First-principles data

Task: estimate the GGA-PBE result for a sheet of Ga2TeS.
Answer: maximum zone-centre phonon frequency ω<sub>max</sub> of the modelled cell 301.4 cm⁻¹